First-principles data

r²SCAN gives calcite-type gallium borate a bulk over shear modulus of 1.84, a longitudinal sound speed of 8.63 km/s, a transverse sound speed of 4.85 km/s, a mean sound speed of 5.39 km/s, a Debye temperature of 785 K and a minimum lattice thermal conductivity of 2.4 W/(m K).
r²SCAN gives Y2Ru2Ir3B4 [Fmmm] (remark: metallic, and in good metals electrons carry most of the heat) a bulk over shear modulus of 2.06, a longitudinal sound speed of 5.74 km/s, a transverse sound speed of 3.11 km/s, a mean sound speed of 3.47 km/s, a Debye temperature of 432 K and a minimum lattice thermal conductivity of 1.2 W/(m K).
r²SCAN gives Al2FePt [P4/mmm] (remark: metallic, and in good metals electrons carry most of the heat) a bulk over shear modulus of 2.17, a longitudinal sound speed of 5.47 km/s, a transverse sound speed of 2.92 km/s, a mean sound speed of 3.26 km/s, a Debye temperature of 408 K and a minimum lattice thermal conductivity of 1.1 W/(m K).
r²SCAN gives SrCuAsF [P4/nmm] (remark: metallic, and in good metals electrons carry most of the heat) a bulk over shear modulus of 1.96, a longitudinal sound speed of 4.50 km/s, a transverse sound speed of 2.48 km/s, a mean sound speed of 2.76 km/s, a Debye temperature of 313 K and a minimum lattice thermal conductivity of 0.76 W/(m K).
r²SCAN gives AgMn3Pd12 [P4/mmm] (remark: metallic, and in good metals electrons carry most of the heat) a bulk over shear modulus of 3.04, a longitudinal sound speed of 4.65 km/s, a transverse sound speed of 2.22 km/s, a mean sound speed of 2.50 km/s, a Debye temperature of 302 K and a minimum lattice thermal conductivity of 0.83 W/(m K).
r²SCAN gives GaIr4Sc3 [Pmmm] (remark: metallic, and in good metals electrons carry most of the heat) a bulk over shear modulus of 2.29, a longitudinal sound speed of 4.89 km/s, a transverse sound speed of 2.57 km/s, a mean sound speed of 2.87 km/s, a Debye temperature of 341 K and a minimum lattice thermal conductivity of 0.89 W/(m K).
r²SCAN gives ordered GeTe0.5Se0.5 [R-3m] a bulk over shear modulus of 1.21, a longitudinal sound speed of 4.45 km/s, a transverse sound speed of 2.79 km/s, a mean sound speed of 3.07 km/s, a Debye temperature of 316 K and a minimum lattice thermal conductivity of 0.66 W/(m K).
r²SCAN gives cesium tin fluoride [Pnma] a bulk over shear modulus of 1.95, a longitudinal sound speed of 2.51 km/s, a transverse sound speed of 1.38 km/s, a mean sound speed of 1.54 km/s, a Debye temperature of 163 K and a minimum lattice thermal conductivity of 0.37 W/(m K).
r2SCAN+rVV10 predicts that C7H12Ag3N3O6S [P-1] has a bulk over shear modulus of 3.39, a longitudinal sound speed of 3.85 km/s, a transverse sound speed of 1.77 km/s, a mean sound speed of 2.00 km/s, a Debye temperature of 278 K and a minimum lattice thermal conductivity of 0.90 W/(m K).
r²SCAN gives Mg3Pt5 [Cmmm] (remark: metallic, and in good metals electrons carry most of the heat) a bulk over shear modulus of 2.29, a longitudinal sound speed of 4.34 km/s, a transverse sound speed of 2.28 km/s, a mean sound speed of 2.55 km/s, a Debye temperature of 305 K and a minimum lattice thermal conductivity of 0.80 W/(m K).
r²SCAN gives CoFeGaTa [F-43m] (remark: metallic, and in good metals electrons carry most of the heat) a bulk over shear modulus of 1.77, a longitudinal sound speed of 5.42 km/s, a transverse sound speed of 3.08 km/s, a mean sound speed of 3.42 km/s, a Debye temperature of 433 K and a minimum lattice thermal conductivity of 1.2 W/(m K).
r²SCAN predicts that Ge2La5Rh [Pbam] (remark: metallic, and in good metals electrons carry most of the heat) has a bulk over shear modulus of 2.45, a longitudinal sound speed of 3.49 km/s, a transverse sound speed of 1.80 km/s, a mean sound speed of 2.01 km/s, a Debye temperature of 194 K and a minimum lattice thermal conductivity of 0.42 W/(m K).
r²SCAN predicts that CoMgRhTi [F-43m] (remark: metallic, and in good metals electrons carry most of the heat) has a bulk over shear modulus of 2.00, a longitudinal sound speed of 5.78 km/s, a transverse sound speed of 3.16 km/s, a mean sound speed of 3.53 km/s, a Debye temperature of 437 K and a minimum lattice thermal conductivity of 1.2 W/(m K).
r²SCAN predicts that O8SnTi3 [Immm] has a bulk over shear modulus of 2.06, a longitudinal sound speed of 8.67 km/s, a transverse sound speed of 4.70 km/s, a mean sound speed of 5.25 km/s, a Debye temperature of 706 K and a minimum lattice thermal conductivity of 2.1 W/(m K).
r2SCAN+rVV10 predicts that strontium phosphide [Ia-3] has a bulk over shear modulus of 2.45, a longitudinal sound speed of 4.27 km/s, a transverse sound speed of 2.19 km/s, a mean sound speed of 2.46 km/s, a Debye temperature of 222 K and a minimum lattice thermal conductivity of 0.44 W/(m K).
r²SCAN predicts that YNbB4 [P6/mmm] (remark: metallic, and in good metals electrons carry most of the heat) has a bulk over shear modulus of 1.02, a longitudinal sound speed of 9.32 km/s, a transverse sound speed of 6.08 km/s, a mean sound speed of 6.67 km/s, a Debye temperature of 909 K and a minimum lattice thermal conductivity of 2.5 W/(m K).